wz-AlN:Be,Hf with 12.5% Be and 12.5% Hf as percentages of all cation sites, cell relaxed to zero stress, single Al<sub>36</sub>Be<sub>6</sub>Hf<sub>6</sub>N<sub>48</sub> SQS, all units switched together via the layered hexagonal phase | HSE06 on r2SCAN+rVV10 geometries (remark: not checked against measurements) | activation barrier for ferroelectric switching 165.5 meV per formula unit
reaction C5H6* → C5H5* + H* on the Cu(111) surface | rev-vdW-DF2 | breaking C-H bond distance at the TS 1.50 Å | imaginary frequency of the transition state (magnitude, rigid slab) 1123 cm^-1 | net charge on the adsorbate at the saddle point (Bader partitioning) -0.26 e | zero-point energy contribution to the forward activation barrier -0.18 eV
silanol-terminated SiO<sub>2</sub> (α-cristobalite, (101) face) with 4.9 single ≡Si–OH sites per nm², Sb atom (in BrHOSb; bonded to O and Br, and to O of the surface) of the adsorbed product of the step O-SbBr2* + H2O → O-SbBr(OH)* + HBr (earlier: SbBr3 binds at O-H and loses Br as HBr), adsorbed at a surface density of 0.61 × 10¹⁴ per cm² | r2SCAN on r2SCAN+rVV10 geometries (remark: the product may have lower forms) | Bader effective charge of antimony in the ground state 1.81 e
substitutional Mn_Si at the coincidence-site interface of C54-structure TiSi<sub>2</sub>(001) with WC-structured TaN(0001) terminated by Ta, one solute atom per 1.38 nm², matched at 7:19 surface cells, rotated by 4.2°, TaN strained by -1.2% and -1.8%, with a the shortest axis and c the longest | RPBE (remark: not checked against measurements; an idealized interface, with no sites tried inside the TaN; may depend strongly on the coverage; the solute relaxes over 1 Å off that site) | minimum segregation energy over all sites, relative to a substitutional site in bulk TiSi<sub>2</sub> (negative if bound) -1.71 eV
TiO<sub>2</sub> [P4<sub>2</sub>/mnm, #136], brittle cleavage parallel to the (001) crystallographic plane, structure type: rutile, bulk interlayer distance at the cut: 1.48 Å, termination: Ti + O on each side | r2SCAN+rVV10 on r2SCAN geometries (remark: not checked against measurements; may depend on the slab's thickness) | relaxed work of separation W<sub>sep</sub> in the 1×1 surface cell (both surfaces combined) 3.68 J/m²
cubic BAs [F-43m], vacancy of As next to interstitial H, charge +1, C3v symmetry | RPBE at r2SCAN's lattice | d(H–B) at the defect (64-atom host supercell, 1 k-point) 1.209 Å
reaction TiI4* → TiI3* + I* on Al-terminated γ-TiAl(110) precovered with 19.0 Ti per nm², slab area 1.37 × 10⁻¹⁴ cm² per cell | rev-vdW-DF2 (remark: the surface itself rearranges; the layer rearranges into a lower form than its reference; DFT didn't follow the whole path) | breaking Ti-I bond distance at the TS 3.24 Å | imaginary frequency of the transition state (magnitude, rigid slab) 16 cm^-1 | zero-point energy contribution to the forward activation barrier -0.01 eV
otherwise adsorbate-free β2(2×4) InAs(001), reaction Cl* + H* → HCl(g) (recombinative desorption) at a threefold atom at the trench's edge and the dimer atom that it bears (In-Cl and As-H), slab model with a 2.96 nm² lateral cell | transition-state theory on rev-vdW-DF2//r2SCAN+rVV10 (remark: r2SCAN+rVV10 missed its lab check on barriers; the products lie above the transition state) | log10[k(400 °C)/s⁻¹] 6.4 | log10[k(550 °C)/s⁻¹] 7.6 | log10[k(700 °C)/s⁻¹] 8.4
Al4Sb3As [P-43m], Li on Al's site, an ordered alloy | DD-RSH-CAM | PL FWHM (300 K, electron capture, initial charge -1) 0.24 eV
oxidation of the Si–H bond in SiH<sub>2</sub>(OH)-H by H<sub>2</sub>O<sub>2</sub> in aqueous solution, reactants plus 3 explicit H2O, etchant conc. 1 M, multistep oxidative route | ωB97M-V/SMD//B3LYP-D4 (remark: this method missed its lab check) | contribution of the gas-phase electronic energy to Δ‡G at T = 25 °C 23.1 kJ mol⁻¹ | solvation part of ΔG<sub>act</sub> (continuum model, T = 25 °C) 44.7 kJ mol⁻¹ | ZPE part of the Gibbs barrier (25 °C) -0.3 kJ mol⁻¹ | thermal enthalpy term in the activation free energy at 25 °C -4.2 kJ mol⁻¹ | −TΔS contribution to ΔG‡ at 25 °C 53.0 kJ mol⁻¹
polar orthorhombic (Pca21) ZrO2 with Al on 3.12% of the cation sites and Cl on 1.56% of the anion sites, stress-free, one quasi-random Zr31AlO63Cl cell, uniform polarization reversal through the tetragonal structure | r2SCAN+rVV10 | V/N<sub>cation</sub> at the transition state 34.25 Å3 | calculated electronic band gap (at the transition state) 4.51 eV
hydroxylated monoclinic HfO2(-111), with 2.3 terminal OH and 2.3 bridging OH per nm², band of the Hf-O stretch of OH bonded to Hf and Ru (one mode per cell) at the reacting site after the step O-H* + Ru(EtCp)(dmpd) → O-Ru(EtCp)* + Hdmpd (dmpd = 2,4-dimethylpentadienyl), 1.3 nm² cell | r2SCAN+rVV10 (remark: such values missed their lab check in r2SCAN+rVV10; the product may have lower forms) | wave number (harmonic) 516 cm^-1
β-Si<sub>3</sub>N<sub>4</sub>(0001) with a NH<sub>2</sub> coverage of 6.0 nm⁻² and a NH coverage of 6.0 nm⁻², etch step (*N)2(*NH)SiF + HF(g) → (*N)2SiF2···*NH2 (HF adding across the Si-N back bond (to *NH)), periodic surface cell, 1.50 nm² in area | transition-state theory on rev-vdW-DF2//r2SCAN+rVV10 (remark: r2SCAN+rVV10 missed its lab check on barriers) | log10(rate/s⁻¹) per free site, from the gas at 1 Torr and 250 °C -4.5 | log10(rate/s⁻¹) per free site, from the gas at 1 Torr and 600 °C -1.7 | common logarithm of the elementary-step rate constant in s⁻¹ at 25 °C, referenced to the adsorbed state -11.6 | common logarithm of the elementary-step rate constant in s⁻¹ at 250 °C, referenced to the adsorbed state -1.3 | common logarithm of the elementary-step rate constant in s⁻¹ at 600 °C, referenced to the adsorbed state 4.2
V_O defect in the interface region of SiO<sub>2</sub> on Ge(001), 0.5 Å into the amorphous SiO2 from interface 1, total charge 0, reaction: Si-Ge + H2O → Si-OH + H-Ge | RPBE + transition-state theory with a kT/h prefactor (remark: one path at one site in one model; may include a change elsewhere in the stack; more than one step, with one saddle converged; not checked against measurements) | log10 of the ZPE-corrected forward rate constant in s⁻¹ at 125 °C -4.4 | log10 of the ZPE-corrected forward rate constant in s⁻¹ at 400 °C 2.9 | log10 k<sub>r</sub> (s⁻¹, ZPE-corrected, T = 125 °C) -1.7 | log10 k<sub>r</sub> (s⁻¹, ZPE-corrected, T = 400 °C) 4.5
gas-phase dissociative ionization e⁻ + TiH(NHMe)3 → Ti(NHMe)3⁺ + H + 2 e⁻ | CCSD(T)//ωB97X-D3(BJ) (remark: not checked against measurements) | thermochemical threshold at 0 K 8.66 eV
F-modified Al(111) (3.6 F nm⁻² added to the bare surface), recoil ejection of AlF from the surface, recoil of 4.942 eV along the outward normal given to the entire AlF group with the ligands it shares with neighbours, 8 Al–Al and 1 F–Al surface bonds, Al 3.72 Å beneath the top atom, cell area 0.83 nm², 0 K, one trajectory | r2SCAN molecular dynamics | Δz(AlF, t = 13.07 fs) 0.58 Å | Δz(AlF, t = 23.79 fs) 1.01 Å | Δz(AlF, t = 39.96 fs) 1.54 Å | Δz(AlF, t = 57.89 fs) 2.01 Å | Δz(AlF, t = 84.41 fs) 2.55 Å | Δz(AlF, t = 113.47 fs) 3.01 Å
MoO<sub>2</sub>Br<sub>2</sub>* → MoOBr<sub>2</sub>* + O* on Si-terminated Mo<sub>3</sub>Si(110) with 8.9 Si/nm² preadsorbed, slab area 1.35 × 10⁻¹⁴ cm² per cell | harmonic transition-state theory on optB88-vdW//rev-vdW-DF2 (remark: the same calculation in rev-vdW-DF2 missed its lab check on clean surfaces' barriers; may be too fast, as any rise to the separated fragments isn't counted) | log10 of the rate constant of the forward reaction in s⁻¹ at 200 °C 10.0 | log10 of the rate constant of the forward reaction in s⁻¹ at 300 °C 10.5 | log10 of the rate constant of the forward reaction in s⁻¹ at 400 °C 10.9 | log10 of the probability of reaction per surface impingement from the gas at 300 °C 0.0
interstitial Ag in a-SiCN:H with 21 at.% H, total charge 0, sample mean over the set of cells | DD-PBE0 on r2SCAN geometries (remark: not checked against measurements; the glass is a bond-switching model; charge or spin leaves the guest in some cells; the guest binds to a flaw of the glass in some cells; a lower path may be missing) | migration barrier over 10 Å from the lowest-energy site 2.10 eV
gas-phase dissociation SiCl3(NMe2)⁺ → SiCl3 + NMe2⁺ (rearranged) | ωB97M-V//ωB97X-D3(BJ) (remark: not checked against measurements) | dissociation energy (T = 0 K) 1.41 eV
sequential thermal exposure of Co/Si-terminated CoSi<sub>2</sub>(110) to the amidinate Co(iPr-amd)2 and then SiH<sub>4</sub> for CoSi<sub>2</sub> ALD, doses: 10 Pa for 2 s then 100 Pa for 10 s, with 5 s purges, iPr-amd: N,N'-diisopropylacetamidinate | a mean-field microkinetic model on rev-vdW-DF2 (worse than guessing on published processes) (remark: this model missed its lab check; the precursor already loosens a ligand as it lands; the model has no sink for the precursor's carbon, so any that stays limits growth; no growth of CoSi2, with solid SiC favoured; that may be false, as this functional puts deposition too far uphill) | net Co GPC at 200 °C 0.00 atoms/nm² | net Si GPC at 200 °C 0.00 atoms/nm² | net Co GPC at 400 °C 0.00 atoms/nm² | net Si GPC at 400 °C 0.00 atoms/nm²
RhSi [Pnma, #62], Y diffusing by the vacancy mechanism, Rh-substitutional, in a pair with V_Rh, axes chosen so that c > a > b | optB86b-vdW on r2SCAN geometries (remark: not checked against measurements; may not be converged with the cell's size; the host rearranges differently round the pair and the lone vacancy) | solute–vacancy binding energy (positive = attractive) 1.40 eV
InGaZnO4 (R3m) with Nb on 6.25% of the In sites (7.7×10²⁰ cm⁻³), crystal with Ga and Zn in separate layers, periodic array of neutral dopants, at the undoped r2SCAN lattice, site symmetry 3m, no spin-orbit coupling | r2SCAN meta-GGA (remark: not checked against measurements; another form is close in energy, and other methods may prefer it; its carriers are neither clearly free nor bound) | ⟨E⟩ − E<sub>VBM</sub> of the lowest minority-spin Nb d conduction-band level 3.58 eV | lowest minority-spin conduction-band Nb d level, bottom relative to E<sub>VBM</sub> 3.52 eV | top of the lowest minority-spin Nb d level in the conduction band above the valence band edge 3.65 eV | occupancy of the lowest Nb d level in the conduction band, minority spin 0.0 % | localisation on the Nb atom of the lowest minority-spin Nb d band in the conduction band 68 %
single In atom adsorbed on monolayer 1T-PtSe<sub>2</sub>, no chemical reaction with the support | DFT (PBEsol) (remark: the same calculation in r2SCAN+rVV10 missed its lab check) | atomic binding energy to the surface, referenced to the atom in vacuum (positive if bound) 1.89 eV
BN [F-43m], C on N's site next to S on N's site, charge 0, atom: C with 4 B at 1.54 to 1.56 Å, part of the defect | r2SCAN meta-GGA | ground-state partial charge on carbon from Bader analysis -2.44 e